Task: estimate the PBEsol+SOC result for FePdNi (I4mm, No. 107).
Answer: DOS near EF (about ±0.2 eV) 0.787 states/eV per atom, largest atomic spin magnetic moment 2.758 Bohr magnetons and maximum absolute site-resolved orbital moment m_orb 0.048 Bohr magnetons

Task: estimate the MACE-MPA-0 (machine-learned potential) result for Br substituting for S (site 1 of 2) in PbSnSSe (Cm) (1 in 9).
Answer: substitutional energy -0.28 eV

Task: estimate the MACE-MPA-0 (machine-learned potential) result for CoNiV4Se8 (P-1).
Answer: vt (polycrystal) 2.552 km s⁻¹ and ΘD (elastic) 324.4 K

Q: What does PET-OMAD-S (machine-learned potential) give for TaWMo2 (010) (Immm, No. 71) (slab thickness = 11.2 Å)?
A: The surface energy is 3.08 J/m2.

Q: What does LDA give for the neutral point defect Vac_Zn (next to 4 S) in Cd2Zn2S3Se (P2, No. 3) (32-atom supercell, referenced to the pure elements) (remark: doubtful: it includes the strain energy of another functional's geometry)?
A: The E_f is 3.93 eV.

Q: What does r²SCAN give for N substituting for O (site 1 of 3) in Ba2CuSi2O7 (P-421m) (1 in 28)?
A: The substitutional energy is 5.12 eV.

Q: What does PBEsol give for S substituting for Te in stannite Cu2ZnSiTe4 (I-42m) (1 in 16)?
A: The substitutional energy is -0.56 eV.

Task: estimate the WC result for ZnBi2F8 (010) (C2/m, No. 12) (slab thickness = 7.3 Å).
Answer: EA 3.16 eV

Q: What does HSE06 give for V7Ge (I4/mmm, No. 139)?
A: The DOS near EF (about ±0.4 eV) is 0.828 states/eV per atom.

Q: What does r²SCAN+rVV10 give for a sheet of CaGe2As2 (R-3m, No. 166) (3L) (remark: doubtful: the gap is so narrow that the bands may be crossed or inverted)?
A: The calculated band gap Eg is 0.05 eV.

In the lab, ZnSiO3 (ilmenite) shows a bulk modulus of 216 GPa (K' assumed 4, static compression XRD).
Q: What does MACE-MPA-0+D3(BJ) (machine-learned potential) give for zinc metasilicate (ZnSiO3) (R3m, No. 160)?
A: The B0 is 192 GPa.

Q: What does r²SCAN+D3(BJ) give for a sheet of PoHgSe2 (C2/m, No. 12) (1L)?
A: The formation enthalpy is 0.02 eV per atom.

Q: What does HSE06 give for the (110) surface of Tl2TeCl2Br4 (C2/m) (11.9 Å film)?
A: The ionization potential is 6.96 eV.

Task: estimate the r²SCAN+rVV10 result for Sc4AgZn (110) (P4/mmm, No. 123) (slab thickness = 4.6 Å).
Answer: work function 3.30 eV

Q: What does HISS give for a (110) film of Mg2Sc2MnS6 (≈10-Å-thick layer, indices in the ordered crystal's lattice basis)?
A: The calculated band gap Eg is 2.88 eV.

Q: What does LDA give for a sheet of Cu2SnCl6 (R3, No. 146) (1L)?
A: The electron effective mass is 0.49 m_e.

Task: estimate the r²SCAN result for the point defect Y_La in La2Pt6PdB (R-3m, No. 166) (1 out of 8).
Answer: DOS near EF (about ±0.4 eV) 0.508 states/eV per atom

Q: What does TASK give for chlorothiodithiazyl chloride (N2S3Cl2) (P2_1, No. 4)?
A: The calculated min. direct gap is 2.498 eV.

Q: What does LDA give for a sheet of ReOF2 (C2/m, No. 12) (2L)?
A: The calculated band gap Eg is 0.00 eV.

Q: What does vdW-DF give for Sr2PtCd3Ga4 (P-4m2, No. 115)?
A: The DOS near EF (about ±0.4 eV) is 0.423 states/eV per atom.

Q: What does r²SCAN give for Hf2ZrNbN4 (I-4m2, No. 119)?
A: The DOS near EF (about ±0.4 eV) is 0.367 states/eV per atom.

Task: estimate the HSE06 result for Y substituting for Ra in RaO (Fm-3m) (1 in 16).
Answer: calculated max. energy gap near EF 3.064 eV and calculated HOMO-LUMO gap 0.000 eV

Task: estimate the PBEsol result for the point defect S_O (next to 3 Hf and 3 Zr) in Hf3Zr9O4 (R32, No. 155) (1 out of 8).
Answer: substitutional energy 2.85 eV

Task: estimate the r²SCAN result for La3NPSb (110) (P2_1/m, No. 11) (slab thickness = 11.5 Å).
Answer: avg. NN distance rNN 2.599 angstrom, slab thickness between the outermost nuclei 10.90 angstrom and shortest interatomic distance d_min 2.150 angstrom

Q: What does SevenNet-l3i5 (machine-learned potential) give for the neutral point defect Vac_Ir in HfIrGe (P6_3mc, No. 186) (36-atom supercell, referenced to the pure elements)?
A: The E_f is 1.91 eV.

Q: What does OFR2 give for TiCr2S6 (C2/m, No. 12)?
A: The magnetic moment per atom is 0.49 μB/atom.

Task: estimate the HSE06 result for the point defect Pb_Al in Fr2AlSb2 (C2/c, No. 15) (1 out of 6).
Answer: substitutional energy 0.27 eV

Q: What does WC give for the (010) surface of Rh5Cu (C2/m) (5.6 Å film)?
A: The DOS near EF (about ±0.2 eV) is 1.860 states/eV per atom.

Q: What does SevenNet-l3i5 (machine-learned potential) give for the (001) surface of ScPdSi (Pnma) (7.5 Å film)?
A: The surface energy is 1.58 J/m2.

Q: What does PBEsol give for the (110) surface of CaMg2Y3 (P4/mmm) (5.3 Å film)?
A: The surface energy is 0.87 J/m2.

Q: What does rev-vdW-DF2 give for Hg4Se3S (Pm, No. 6)?
A: The mean atomic volume is 26.7 A^3/atom.

Task: estimate the optB86b-vdW result for Hf2ScPdCu2Zn3 (Amm2).
Answer: DOS near EF (about ±0.4 eV) 0.743 states/eV per atom